Simulation summary

tetragonal Ag₂ZnVTe₄ (I4̄, no. 82) was studied in PBEsol+DMFT, where its long-time d-shell moment in the paramagnet (maximum over sites) equals 1.444 Bohr magnetons, its maximum short-time (τ = 0) d-shell moment equals 2.260 Bohr magnetons and its quasiparticle mass renormalization equals 2.526.
Within PBEsol+DMFT, rhombohedral RbCrS₂ (R3m, no. 160) is found to have a long-time d-shell moment in the paramagnet (maximum over sites) of 3.152 Bohr magnetons and a maximum short-time (τ = 0) d-shell moment of 3.351 Bohr magnetons.
Within PBEsol+DMFT, Pt2Mo-type MoNi2 (Immm) is found to have a long-time d-shell moment in the paramagnet (maximum over sites) of 0.086 Bohr magnetons, a maximum short-time (τ = 0) d-shell moment of 1.776 Bohr magnetons and a quasiparticle mass renormalization of 1.299.
Within PBEsol+DMFT, TaRu2Ti (Fm-3m) is found to have a long-time d-shell moment in the paramagnet (maximum over sites) of 0.113 Bohr magnetons, a maximum short-time (τ = 0) d-shell moment of 1.569 Bohr magnetons and a quasiparticle mass renormalization of 1.148.